Simulation summary

crystal & space group & functional & enthalpy of formation [eV/atom] \\
\hline
ordered Mg$_{0.4}$Hg$_{0.2}$Zn$_{0.4}$S & I$\bar{4}$m2 & r2SCAN & -1.1 \\